Simulation summary

Formula & Symmetry & experiment & Method & Result \\
\hline
Ag2ZnGa2S5 & Cm & - & r²SCAN & mean atomic volume 21 Å³/atom \\
C10H7Sb3 & No. 2 & - & HSE06+D3 & mean atomic volume 16 Å³/atom \\
Cu2ZnZrSe4 & I-42m & - & r²SCAN & conduction-band effective mass 0.63 m0 \\
CdTe (cadmium(II) telluride) & No. 181 & CdTe (F-43m): formation enthalpy = -92.5 kJ/mol (single crystal, 298 K) & SevenNet-l3i5 (machine-learned potential) & ΔH_f -0.4 eV per atom \\